Simulation summary

MgZn7Sn8As16 (I-4) | HSEsol | computed energy band gap: 0.77 eV
NdCoH6 (R-3m) | hybrid DFT (HSE06) (remark: 4f levels left out) | computed Eg (direct): 3.44 eV
ZnPSeS2 (C2/m) | r²SCAN+rVV10 (remark: no self-trapped carrier was found) | self-trapped hole (STH) binding energy: 0.00 eV
AsPO4 (Pnma) | r²SCAN+D4 | shear modulus μ: 26 GPa | Young's modulus E: 64 GPa
Y2ZrCo2 (Immm) | DFT (r2SCAN) | computed energy band gap: 0.00 eV
Bi4SiSe7 (P-3m1) | vdW-DF-cx | volumetric mass density: 7.29 g/cc | energy relative to competing phases: 74 meV/atom
YSc3O6 (Ia-3) | DFT-PBEsol | magnetization M: 0.00 μ_B/atom
Fe3Ir8 (C2/m) | DFT (r2SCAN) | compression modulus: 297 GPa